Simulation summary

| Compound | Symmetry | Case | Functional | Remark | Result |
|---|---|---|---|---|---|
| Ge(110) surface covered with adsorbed hydrogen | - | reaction H* + H* → H2(g) (recombinative desorption) at two top atoms that face each other across a trough (Ge-H and Sn-H), slab model with a 1.36 nm² lateral cell | transition-state theory on rev-vdW-DF2//r2SCAN+rVV10 | r2SCAN+rVV10 missed its lab check on barriers | log10 of the rate constant of crossing the barrier in s⁻¹ (300 °C) 6.1; log10 of the rate constant of crossing the barrier in s⁻¹ (400 °C) 7.4; log10 of the rate constant of crossing the barrier in s⁻¹ (500 °C) 8.3 |
| (0001) face of beta-Si₃N₄ carrying 6.0 NH₂ sites and 6.0 NH sites per nm² | - | band of the N-H stretch of hydrogen-bonded NH2 bonded to Hf and Si (the lower in wavenumber of 2 such; one mode per cell) at the reacting site after the step N-HfCl(NH2)2* + NH3 → N-Hf(NH2)3* + HCl (earlier: HfCl4 binds at N-H and loses Cl as HCl, then NH3 replaces the grafted group's Cl with NH2, releasing HCl (twice)), computational cell 1.5 nm² in area | GGA-PBEsol | such values missed their lab check in r2SCAN+rVV10; the product may have lower forms | harmonic wavenumber 3089 cm-1 |
| BH₂I* dissociation to BHI* + H* at the (111) surface of molybdenum | - | - | optB88-vdW//rev-vdW-DF2 | the same calculation in rev-vdW-DF2 missed its lab check; the path may rise further; only an estimate, as no saddle converged; a reactant or product has no intact minimum; further bonds break past the saddle | activation barrier from the adsorbed reactant 0.02 eV |
| hexagonal GeO₂ | - | V_{Ge}, net magnetization 0 μB (q = 0), 1 μB (q = -1), metastable geometry for q = -1 | r²SCAN | one charge is never the lowest (negative U); such values missed their lab check | relaxation energy (charge 0, from the geometry of charge -1) 1.72 eV; Huang Rhys factor (charge 0, from the geometry of charge -1) 75; effective phonon energy (charge 0, along the 0/-1 configuration coordinate) 20 meV; effective phonon energy (charge -1, along the 0/-1 configuration coordinate) 16 meV; emission width at 0 K (hole capture at charge -1) 0.48 eV |
| cubic TaN | Fm3̄m, cubic | freestanding 1.1 nm thick membrane with (100) surface orientation, made, number of atomic layers: 5, T: 300 K, transport axis: [011] | r²SCAN | not checked against measurements | ballistic conductance per width (Fermi level shifted by -0.2 eV) 15.5 G₀/nm; ballistic conductance per width (Fermi level shifted by -0.1 eV) 16.4 G₀/nm; ballistic conductance per width (Fermi level shifted by +0.1 eV) 16.1 G₀/nm; ballistic conductance per width (Fermi level shifted by +0.2 eV) 15.7 G₀/nm |
| reaction Ru(tmm)(CO)3* → Ru(tmm)(CO)2* + CO* on Ru(10-15) precovered with 11.8 H per nm² | - | 1.69 nm² cell, tmm: trimethylenemethane | rev-vdW-DF2 | - | Ru-O distance in the transition state (breaking bond) 2.49 Å; magnitude of the transition state's imaginary frequency (rigid slab) 82 cm-1; net Bader charge on the adsorbate in the transition state -1.03 e; zero-point correction to the forward barrier -0.01 eV |
| cubic MgO | Fm3̄m, cubic | Tc_{Mg}, charge +1, spin 1, about D4h symmetry, nucleus: Tc with 6 O at 2.05 to 2.12 Å, part of the defect and with the most spin | r2SCAN on HSE06 geometries | - | net spin on the atom (in its Voronoi cell) 1.605 electrons |
| addition channel of the gas-phase RuOF₄ + HBr reaction leading to Ru(OH)BrF₄ | - | - | transition-state theory with Eckart tunneling on ωB97M-V//ωB97X-D3(BJ) | not checked against measurements; spin-contaminated; part of the path wasn't followed, so the barrier may be higher; needs a change of spin, so may be far slower; another path, which needs no crossing of spins, may set the rate; a far lower saddle may exist; may be far slower at low pressure | log10 of the rate constant in cm³ molecule⁻¹ s⁻¹ (100 °C, triplet path, high-pressure limit) -29.4; log10 of the rate constant in cm³ molecule⁻¹ s⁻¹ (200 °C, triplet path, high-pressure limit) -25.8; log10 of the rate constant in cm³ molecule⁻¹ s⁻¹ (300 °C, triplet path, high-pressure limit) -23.3; log10 of the rate constant in cm³ molecule⁻¹ s⁻¹ (400 °C, triplet path, high-pressure limit) -21.6 |
| amorphous SiOCN network in which 11% of the atoms are hydrogen (simulation cell Si₄₀O₄₀N₁₈C₁₀H₁₄) | - | reaction Si-O + CH3OH → Si-OCH3 + H-O of one molecule with one Si-O bond, one typical bond, r = 1.64 Å, θ(Si–O–Si) = 120°, nearest neighbors of attacked Si: 2 O and 2 C, of leaving O: 2 Si | transition-state theory on r2SCAN+rVV10 | not checked against measurements; the glass is a bond-switching model; other bonds change too; may be several orders of magnitude too high; the attacked bond doesn't fully break; no tunnelling or back reaction | log10 of the rate constant in s⁻¹ (once the molecule is beside the bond, 25 °C) -35.5; log10 of the rate per bond in s⁻¹ (in equilibrium with the gas at 1 bar, 25 °C) -35.5 |
| zinc-blende ZnS | F-43m | interstitial As, in the lowest form on its migration path | HSE | a rival form or path lies close; not checked against measurements | relaxation volume (charge -1, Fermi level at the valence band top) 31.2 Å³; relaxation volume (charge -1, Fermi level at the conduction band bottom) 21.1 Å³ |
| P21/c monoclinic phase of ZrO₂ with Ge dopants on 3.12% of cation sites and Sn co-dopants on 3.12% | - | fully relaxed, single Zr₃₀GeSnO₆₄ SQS | HSE | not checked against measurements | mean optical permittivity 4.48 |
| an O vacancy with 2 Al in place of 2 Hf beside it near the interface of amorphous HfO2 on amorphous In2O3 | - | 2.0 Å into the amorphous HfO2 from interface 1 | HSE | one site in one model; shallow levels aren't counted; the defect moves or rebonds away from this site; a nearby site is lower; a lower state of another sort isn't counted; includes a wider rearrangement of the stack | stable charge with the Fermi level at the VBM of amorphous In2O3 2 e; stable charge with the Fermi level at the CBM of amorphous In2O3 0.00 e |
| amorphous gallium zinc oxide with an atomic Ga:Zn ratio of 2:1 | - | H atom (neighbours Ga at 1.68 Å (which has 3 O), Ga at 1.75 Å (4 O); nearest O at 2.67 and 2.71 Å) at an O vacancy holding two H (charge +2; as one H on metal and a hydroxyl; the missing O was bonded to 2 Ga and 1 Zn; nearest metals Ga at 1.8 Å, Ga at 1.9 Å, Zn at 3.2 Å, Ga at 3.4 Å and Ga at 3.5 Å) | LAK on r2SCAN geometries | such values missed their lab check, which had only other elements; a learned potential made the glass | quadrupole coupling C_Q of ²H 0.088 MHz; field-gradient asymmetry η 0.10 |
| wurtzite GaN | P6₃mc, hexagonal | Mg_{Ga}-Mg_{Ga} associate, charge -1, spin 1/2, about Cs symmetry, nucleus: Mg with 4 N at 2.00 to 2.14 Å, part of the defect, 2.14 Å from the atom with the most spin | r2SCAN on HSE06 geometries | the isotropic part lacks core polarization | isotropic ²⁵Mg hyperfine coupling a 4.51 MHz; axial ²⁵Mg hyperfine coupling b (A∥ = a + 2b) -1.18 MHz |
| reaction Rh(acac)(cod)* → Rh(acac)* + cod* on Rh(211) precovered with 11.2 H per nm² | - | 1.78 nm² cell, acac: acetylacetonate, cod: 1,5-cyclooctadiene | harmonic transition-state theory on rev-vdW-DF2 | this method missed its lab check on clean surfaces' barriers; a lower path may have been missed; only an estimate, as no saddle converged; may be too fast, as any rise to the separated fragments isn't counted | log10 of the forward rate constant in s⁻¹ (200 °C) 2.2; log10 of the forward rate constant in s⁻¹ (300 °C) 4.0; log10 of the forward rate constant in s⁻¹ (400 °C) 5.3; log10 of the reaction probability per collision from the gas (300 °C, if the layer doesn't block it) 0.0 |
| amorphous In-Ga-Zn-O (In:Ga:Zn = 5:1:6) | - | O atom (neighbours Ga at 1.86 Å (which has 3 O), Zn at 1.96 Å (4 O), Zn at 2.02 Å (5 O), Zn at 2.03 Å (5 O); 2.9 Å from the defect) at an O vacancy (charge 0; the missing O was bonded to 1 In, 1 Ga and 2 Zn; nearest metals Ga at 1.4 Å, Zn at 1.6 Å, Zn at 1.7 Å, In at 2.7 Å and Zn at 3.3 Å) | r2SCAN ΔSCF | not checked against measurements; a learned potential made the glass | core-level O 1s binding-energy shift (relative to its element's mean in the defect-free film) 0.60 eV |
| monoclinic ZnGaInO₄ | P2/m, monoclinic | Zn_{Ga}-V_{Ga} associate, ordered-cation model, N↑ − N↓ equivalent to 0 μB at q = -2 and 1 μB at q = -3, q = -2 not in its lowest-energy configuration but a metastable one | HISS | one charge is never the lowest (negative U); may be a broken-symmetry spin state; a lower electronic state was found; the pair isn't bound at some charges; the carrier changes its orbital on the way; from an extrapolated curve; such barriers missed their lab check, and real ones can be far lower | classical capture barrier from the configuration-coordinate curves (hole capture at charge -3) 0.07 eV |
| cubic AlRh | Pm3̄m, cubic | fully relaxed (110)[001] shear deformation | r²SCAN | - | distance between the Rh-Al neighbours that the load stretches most (at 0% shear strain) 2.578 Å; distance between the Rh-Al neighbours that the load stretches most (at 1.4% shear strain) 2.595 Å; distance between the Rh-Al neighbours that the load stretches most (at 3.5% shear strain) 2.624 Å; distance between the Rh-Al neighbours that the load stretches most (at 7% shear strain) 2.676 Å; distance between the Rh-Al neighbours that the load stretches most (at 10.5% shear strain) 2.734 Å; distance between the Rh-Al neighbours that the load stretches most (at 14% shear strain) 2.796 Å |
| monoclinic (P21/c) ZrO2 with Al on 12.5% of the cation sites and compensating vacancies on 3.12% of the O sites, with the dopants filling adjacent cation planes in turn, normal to the polar phase's b axis | - | stress-free, Zr28Al4O62 cell | r2SCAN+rVV10 | the monoclinic phase is strongly distorted | mean bond length of Zr 2.128 Å |
| two-HF pathway for Ga–O cleavage in the Ga(OH)₂(H₂O)-OGa(OH)₂(H₂O) model of Ga₂O₃ in aqueous solution | - | pathway with the new ligand coordinating to the metal first, 3 additional explicit waters, preformed etchant complex at 1 mol/L | PBE0-D3(BJ)/SMD//B3LYP-D4 | this method missed its lab check; the change with temperature is unreliable; the metal has fewer neighbors than in many solids, so may react far more easily than its film; the metal may hold too few waters; ωB97M-V's barriers on metals are below measured ones; forms with a further bridge, which can be much lower, were left out | log10 of the Eyring rate per bond in s⁻¹ (80 °C, 1 mol/L of preassociated etchant) 6.8 |
| low-cristobalite SiO₂ (101) facet terminated by single silanols at 4.9/nm² | - | O atom (in C4H10AlO3; bonded to O and C) of the adsorbed product of the step O-AlEt2* + O3 → O-AlEt(OOOEt)* (earlier: AlEt3 monomer binds at O-H and loses Et as C2H6), at a coverage of 0.61/nm² | HSE06 ΔSCF on r2SCAN+rVV10 geometries | its lab check passed, but had no case like this; the product may have lower forms | core-level O 1s binding energy (from the vacuum level of the adsorbate-free surface, calibrated to one measured line) 538.84 eV; core-level O 1s binding-energy shift (relative to the substrate's own line) 0.89 eV |
| monoclinic HfO₂ | P2₁/c, monoclinic | F_{O}-Lu_{Hf} associate, charge -1, spin 1/2, on the O site with 3 Hf at a mean 2.08 Å, about C1 symmetry, nucleus: F with 2 Hf at 2.16 to 2.22 Å, 1 Lu at 2.23 Å and 1 O at 2.48 Å, part of the defect, 2.16 Å from the atom with the most spin | HSE | in a test radical the isotropic part was over 25% off the all-electron value | isotropic ¹⁹F hyperfine coupling a 12.6 MHz; axial ¹⁹F hyperfine coupling b (A∥ = a + 2b) 6.18 MHz |
| an Al vacancy near the interface of pseudomorphic Al0.5Ga0.5N on GaN(0001) | - | 1.0 Å into the Al0.5Ga0.5N from interface 2, the N face, (000-1), of GaN against Al0.5Ga0.5N, at a site bonded to 4 N | HISS | one site in one model; the defect moves or rebonds away from this site; not converged with the cell's size; a broken-symmetry spin state; the same calculation in HSE06 missed its lab check | effective correlation energy U (charge +2) -0.92 eV |
| amorphous gallium zinc oxide with an atomic Ga:Zn ratio of 1:1 | - | Ga atom (neighbours O at 1.85, 1.87 and 1.91 Å; H at 1.55 Å; nearest metal Ga at 3.09 Å; 1.55 Å from the defect) at interstitial H (charge -1; as H on metal; nearest metals Ga at 1.6 Å, Ga at 2.5 Å, Zn at 2.7 Å, Ga at 2.8 Å and Zn at 3.0 Å) | r2SCAN ΔSCF | not checked against measurements; a learned potential made the glass; usually not the lowest form at this charge; includes a lasting rearrangement of the glass; without the cell's charged background, about 0.2 eV higher per unit of positive charge | core-level Ga 2p binding-energy shift (relative to its element's mean in the defect-free film) -0.17 eV |